With LDA, we obtain for the (100) facet of ZrCuSiAs (P4/nmm, No. 129) (5.5 Å thick layer) a D(E) averaged from about 0.2 eV below to about 0.2 eV above EF of 0.653 states/eV per atom. With AM05, we obtain for theta-Al2Cu (I4/mcm, No. 140) a D(E) averaged from about 0.2 eV below to about 0.2 eV above EF of 0.330 states/eV per atom. With PBEsol, we obtain for a (110) film of tantalum(IV) carbide (thickness ≈ 8 Å, Ti substituted for the outermost Ta) a D(E) averaged from about 0.2 eV below to about 0.2 eV above EF of 0.347 states/eV per atom. With PBEsol, we obtain for the (11-20) facet of AuAg (R-3m, No. 166) (8.8 Å thick layer) (remark: doubtful) a D(E) averaged from about 0.2 eV below to about 0.2 eV above EF of 0.250 states/eV per atom. With PBE, we obtain for the (100) facet of WRuO4 (Cmmm, No. 65) (10.2 Å thick layer) a D(E) averaged from about 0.2 eV below to about 0.2 eV above EF of 0.635 states/eV per atom. Calculations on the (100) facet of Pt2Pd3 (C2/m, No. 12) (8.1 Å thick layer) with PBE yield a D(E) averaged from about 0.2 eV below to about 0.2 eV above EF of 2.021 states/eV per atom. With revPBE, we obtain for the (11-20) surface of HfWN2 (P-6m2) (8.8 Å film) a D(E) averaged from about 0.2 eV below to about 0.2 eV above EF of 0.467 states/eV per atom. With AM05, we obtain for a (010) film of titanium monosilicide (thickness ≈ 8 Å, Mo substituted for the outermost Ti) a D(E) averaged from about 0.2 eV below to about 0.2 eV above EF of 0.852 states/eV per atom and a maximum local spin moment of 0.000 Bohr magnetons. Calculations on Hf2TiN3 (Immm, No. 71) with PBE yield a D(E) averaged from about 0.2 eV below to about 0.2 eV above EF of 0.387 states/eV per atom. With r2SCAN, we obtain for the (11-20) facet of AlB2-type chromium diboride (P6/mmm, No. 191) (7.4 Å thick layer) a D(E) averaged from about 0.2 eV below to about 0.2 eV above EF of 0.457 states/eV per atom, a spin polarization ratio near the Fermi energy of 41.55 % and a maximum local spin moment of 1.680 Bohr magnetons. With PBE, we obtain for the (11-20) facet of TaInS2 (P-6m2, No. 187) (9.8 Å thick layer) a D(E) averaged from about 0.2 eV below to about 0.2 eV above EF of 0.382 states/eV per atom. With PBE, we obtain for the (11-20) facet of CoCu (P-6m2, No. 187) (6.1 Å thick layer) a D(E) averaged from about 0.2 eV below to about 0.2 eV above EF of 1.041 states/eV per atom and a maximum local spin moment of 1.819 Bohr magnetons. Calculations on a sheet of CuSnO2 (P4mm, No. 99) (1-layer) with vdW-DF-cx yield a D(E) averaged from about 0.2 eV below to about 0.2 eV above EF of 0.240 states/eV per atom. Calculations on the (11-20) facet of AuAg6 (R-3, No. 148) (3.8 Å thick layer) with PBE yield a D(E) averaged from about 0.2 eV below to about 0.2 eV above EF of 0.302 states/eV per atom. With PW91, we obtain for the (11-20) facet of ZrTiN2 (P-6m2, No. 187) (6.1 Å thick layer) a D(E) averaged from about 0.2 eV below to about 0.2 eV above EF of 0.550 states/eV per atom. Calculations on a sheet of SnSTe (Pm, No. 6) (thickness of 2 layers) with PBE+D3(BJ) yield a D(E) averaged from about 0.2 eV below to about 0.2 eV above EF of 0.325 states/eV per atom. With revPBE, we obtain for WMo (Cmmm, No. 65) a D(E) averaged from about 0.2 eV below to about 0.2 eV above EF of 0.537 states/eV per atom. With PBEsol, we obtain for the (010) facet of TaPtAl2 (Pmc2_1, No. 26) (17.0 Å thick layer) a D(E) averaged from about 0.2 eV below to about 0.2 eV above EF of 0.662 states/eV per atom. Calculations on a (001) film of nickel monogermanide (thickness ≈ 9 Å, Al substituted for the outermost Ge) with PBE (remark: doubtful) yield a D(E) averaged from about 0.2 eV below to about 0.2 eV above EF of 0.409 states/eV per atom. With PBE, we obtain for InAlCTe (R3m, No. 160) a D(E) averaged from about 0.2 eV below to about 0.2 eV above EF of 0.286 states/eV per atom and an average band velocity magnitude at EF of 6.920 10⁵ m/s. With PBE, we obtain for the (0001) facet of D019 Ni3Sn (8.4 Å thick layer) (remark: doubtful) a D(E) averaged from about 0.2 eV below to about 0.2 eV above EF of 0.902 states/eV per atom. Calculations on the (11-20) facet of palladium monoselenide (P6_3/mmc, No. 194) (5.7 Å thick layer) with PBE yield a D(E) averaged from about 0.2 eV below to about 0.2 eV above EF of 0.523 states/eV per atom. Calculations on the (110) surface of HfTi2N3 (I4/mmm) (4.4 Å film) with PBE yield a D(E) averaged from about 0.2 eV below to about 0.2 eV above EF of 0.499 states/eV per atom. With PBEsol, we obtain for a (010) film of NiCu2 (about 7 Å thick, with Au for the outermost Cu) (remark: doubtful) a D(E) averaged from about 0.2 eV below to about 0.2 eV above EF of 0.858 states/eV per atom. With PBE, we obtain for the (100) facet of SrNi2Ge2 (I4/mmm, No. 139) (8.4 Å thick layer) a D(E) averaged from about 0.2 eV below to about 0.2 eV above EF of 0.584 states/eV per atom. With rev-vdW-DF2, we obtain for the (100) surface of C54 TiGe2 (Fddd) (6.2 Å film) a D(E) averaged from about 0.2 eV below to about 0.2 eV above EF of 0.878 states/eV per atom. Calculations on the (100) facet of manganese monophosphide (Pnma, No. 62) (10.4 Å thick layer) with r2SCAN (remark: doubtful) yield a D(E) averaged from about 0.2 eV below to about 0.2 eV above EF of 0.875 states/eV per atom. Calculations on the (010) surface of TaNbN2 (Pmm2) (7.3 Å film) with r2SCAN yield a D(E) averaged from about 0.2 eV below to about 0.2 eV above EF of 0.489 states/eV per atom. With WC, we obtain for a sheet of zirconium(IV) telluride (P-3m1, No. 164) (thickness of 2 layers) a D(E) averaged from about 0.2 eV below to about 0.2 eV above EF of 0.321 states/eV per atom. With PW91, we obtain for PtNiGe2 (Pmn2_1, No. 31) a D(E) averaged from about 0.2 eV below to about 0.2 eV above EF of 0.330 states/eV per atom. With PW91, we obtain for the (010) facet of Hf2CN (Pmmn, No. 59) (9.2 Å thick layer) a D(E) averaged from about 0.2 eV below to about 0.2 eV above EF of 0.148 states/eV per atom. With LDA, we obtain for the (11-20) facet of Ru2PtNi (P3m1, No. 156) (8.1 Å thick layer) a D(E) averaged from about 0.2 eV below to about 0.2 eV above EF of 1.499 states/eV per atom.